DFT results

Crystal, Space group, Functional, Remark, Energy of mixing from Cs2CaI4 and Cs2CaCl4 in the I4/mmm structure [meV/atom]
Cs2CaICl3, Immm, r2SCAN meta-GGA, doubtful: the cell and its end members may not have kept one structure, 63.15